Calculated properties

Crystal & Symmetry & System & Functional & Remark & Result \\
\hline
Rh8LiSn15 & Imm2 & - & LDA & - & average DOS within approximately ±0.4 eV of the Fermi level 0.433 states/eV per atom \\
HfTaNb6 & Amm2 & neutral vacant Nb site (VNb) (site 4 of 4), calculated in a cell of 32 atoms & N12 & - & average DOS within approximately ±0.4 eV of the Fermi level 1.380 states/eV per atom \\
LaPdAgAl2 & Cmme & Pb replacing Al (PbAl) (5-fold site), substitution level 1/12 & r²SCAN & - & average DOS within approximately ±0.4 eV of the Fermi level 0.592 states/eV per atom \\
NbWMn4 & F-43m & - & r²SCAN & - & average DOS within approximately ±0.4 eV of the Fermi level 0.995 states/eV per atom; spin polarization P close to the Fermi level 37.82 %; largest local spin magnetic moment μ_spin 1.896 μ_B \\
ZrAuGa2 & P4/mmm & Cd replacing Ga (CdGa), substitution level 1/16 & HSE06 & - & average DOS within approximately ±0.4 eV of the Fermi level 0.327 states/eV per atom \\
CaPt3Al2 & P6/mmm & Sc substituting for Ca, 25% Sc & r2SCAN+SOC & doubtful & average DOS within approximately ±0.4 eV of the Fermi level 0.320 states/eV per atom \\
Ca2CoPtN & P4/mmm & neutral vacant N site (VN), calculated in a cell of 30 atoms & PBEsol & - & average DOS within approximately ±0.4 eV of the Fermi level 0.587 states/eV per atom; spin polarization P close to the Fermi level -13.91 %; total spin moment per cell 2.023 μ_B; largest local spin magnetic moment μ_spin 1.119 μ_B \\
Ta3WCu4Al4 & Cm & - & rev-vdW-DF2 & - & average DOS within approximately ±0.4 eV of the Fermi level 0.419 states/eV per atom \\